DFT results

[r²SCAN+rVV10] FeVO3 (R-3): V/N = 9.9 Å3/atom
[r2SCAN] TmPt4Hg (F-43m): E_form = -0.81 eV/atom
[r2SCAN] La2CuSnO6 (P21/c): density = 7.03 g/cm3, cohesive energy of the solid = 5.81 eV/atom
[r2SCAN] U2NiBe3 (P6_3/mmc): E_form = -0.05 eV/atom